Computed values

PbHgSe2 [P-3m1]
functional: PET-OMAD-S (machine-learned potential)
atomic volume: 25.7 Å3/atom

Sn2ZrS4Se2 [Cm]
functional: r²SCAN+D3(BJ)
average electron effective mass: 0.63 m_e

HfTi2PbO6 [Fm-3m], pressure: 8 GPa
functional: r²SCAN
a-axis lattice constant: 7.674 angstrom
ρ: 8.487 g/cm3
average nearest-neighbour interatomic distance: 2.077 angstrom
mean Hf-site bond distance (CN = 12): 2.713 angstrom

HfFeAuSi2 [I-4m2]
functional: r²SCAN
elastic constant C33: 328.6 GPa
elastic constant C44: 60.69 GPa
ν_H: 0.317
aggregate compressional wave velocity V_P: 5.158 km s⁻¹
v_t (polycrystal): 2.670 km s⁻¹
Debye temperature from elastic constants: 362.0 K